We ran r2SCAN on Cu_Mg in magnesium monoxide (in its lowest form at each charge) (remark: the supercell may bias an open shell's anisotropy; not checked against measurements) and found that its isotropic elastic dipole in charge state +1 with the Fermi level at the VBM (positive for lattice expansion) is -1.0 eV. When the gas-phase reaction IrCl(PF3)2 → Ir(PF3)2 + Cl is calculated with ωB97M-V//PBE0-D3(BJ) (remark: not checked against measurements), the reaction enthalpy for bond cleavage at 298 K is 428.7 kJ mol⁻¹, the ΔGr at 298 K and 1 bar is 383 kJ mol⁻¹, the ΔGr at 500 K and 1 bar is 351 kJ mol⁻¹ and the ΔGr at 700 K and 1 bar is 318 kJ mol⁻¹. When a free-standing (100) film of 10 cation layers cut from brookite (Pbca) TiO2 (indexed on a 9.2 × 5.4 × 5.1 Å cell, bare) is calculated with one-shot HSE06 on r2SCAN+rVV10 orbitals and geometries (remark: not checked against measurements), the surface energy σ (mean of both faces) is 0.97 J m-2. We ran LDA + Kubo-Greenwood on PBEsol geometries on oxygen atoms randomly occupying nitrogen lattice sites in tantalum(III) nitride (space group Fm-3m) (5.8 per 100 lattice sites, or 12% of the N sites, atoms at rest, averaged over directions) (remark: not checked against measurements; over 15% unsure, as the sampled cells differ; may be somewhat high, as the method gives the perfect crystal a resistivity too; the perfect host distorts too; part may come from the host's own distortion; many defects may have changed form on relaxing; a cell changed shape, which a film might not allow; not fully relaxed) and found that its residual electrical resistivity is 83.9 uOhm cm and its ρ_res/c (c = defect concentration) is 15 μΩ cm per % of sites. When a free-standing (101) film of 2 cation layers cut from tetragonal (P42/nmc) Hf0.5Zr0.5O2 (indexed on a 3.6 × 3.6 × 5.2 Å cell, Hf and Zr in alternate planes, in-plane lattice relaxed, with areas as cut, bare) is calculated with r2SCAN+rVV10 (remark: not checked against measurements; the film left that phase as it relaxed, and what it became depends on the search), the average Bader charge on the cations of cation plane 1, counting inwards from the surface (mean of the two sides) is 2.67 e. We ran rev-vdW-DF2 on SiH4 adsorbed on Ni(111) (remark: this method missed its lab check on binding energies; some starts fell apart, so it may be short-lived) and found that its adsorption Gibbs free energy ΔG_ads(T, p) at T = 200 °C and p = 10 Pa, harmonic approximation is -0.87 eV, its adsorption Gibbs free energy ΔG_ads(T, p) at T = 300 °C and p = 10 Pa, harmonic approximation is -0.66 eV and its adsorption Gibbs free energy ΔG_ads(T, p) at T = 400 °C and p = 10 Pa, harmonic approximation is -0.45 eV. We ran r2SCAN+rVV10//rev-vdW-DF2 on the reaction Ru(cymene)(tmm)* → Ru(cyclo[C(C(CH3)2)CHCHC(CH3)CHCH])(tmm)* + H* on Ru(0001) (cymene: p-cymene, tmm: trimethylenemethane) (remark: the same calculation in rev-vdW-DF2 missed its lab check) and found that its intrinsic activation energy of the surface step, from the adsorbed reactant is 0.18 eV and its apparent activation energy relative to the gas-phase reactant is -2.10 eV. When the loss of CH2 from CH2SiH3 to give SiH3 in the gas phase (parent molecule: silylmethyl radical) is calculated with r2SCAN-D4//ωB97X-D3(BJ) (remark: not checked against measurements), the BDE at 0 K is 3.96 eV. When the reaction EtOH → C2H5O* + H* (by C-H scission; EtOH = ethanol) on clean copper (111) surface (0.88 nm² cell) is calculated with optB88-vdW//r2SCAN+rVV10 (remark: not checked against measurements), the reaction energy from the separated reactants to the adsorbed products, with the surface annealed is 0.48 eV. We ran LDA on HfO2:(Ga,Ta) in the polar Pca2₁ phase, on 12.5% and 12.5% of cation sites respectively (stress-free, one quasi-random Hf24Ga4Ta4O64 cell, single domain, axis 1 the long one and 3 along the polarization as counted from fluorite) (remark: not checked against measurements; uncertain, as one strain is very soft) and found that its d31 piezoelectric coefficient is -6.2 pm/V, its d32 piezoelectric coefficient is -1.8 pm/V, its d15 piezoelectric coefficient is -4.8 pm/V and its d24 piezoelectric coefficient is 10.7 pm/V. We ran B3LYP-D4/C-PCM on the Ge-Si oxidation reaction of GeH(GeH3)2-SiH3 (a molecular model of SiGe) with aqueous peroxyacetic acid (3 further explicit waters, etchant at 1 mol/L, one-step oxidation) (remark: this method missed its lab check; ωB97M-V's barriers for Ge and SiGe are far above those from measured etch rates) and found that its ΔG at 25 °C from the lower to the upper of the two points defining the ωB97M-V barrier is 104.0 kJ mol⁻¹. When the gas-phase dissociation Ir(EtCp)⁻ → Ir + EtCp⁻ is calculated with ωB97M-V//ωB97X-D3(BJ) (remark: not checked against measurements; includes a large, rough spin-orbit shift), the dissociation energy at 0 K is 2.30 eV.